First-principles data

## AlBN2 (space group P-4m2)
PBEsol+D3(BJ) results
remark: doubtful: it includes the strain energy of another functional's geometry
mixing energy relative to BN and AlN in the F-43m structure: 334.2 meV per atom